At the r2SCAN level, intermetallic Na₂TlBi [#225] shows a bulk modulus of 25 GPa.
At the r2SCAN+rVV10 level, thallium nickel chloride (TlNiCl₃) [#194] shows a bulk modulus of 39 GPa.
According to r2SCAN, Na₂GeTeO₆ [#146] has a bulk modulus of 94 GPa.
At the r2SCAN level, intermetallic YNiCu₄ [#187] shows a bulk modulus of 132 GPa.
According to r2SCAN, lutetium platinum arsenide (LuPtAs) [#216] has a bulk modulus of 120 GPa.
At the r2SCAN level, YbPdGa2 [Cmcm] shows a bulk modulus of 90 GPa.
At the r2SCAN level, Ti₃BC [#166] shows a bulk modulus of 151 GPa.
At the PBE level, terbium nickel platinum germanide (TbNiPtGe) [#14] (no spin) shows a bulk modulus of 123 GPa.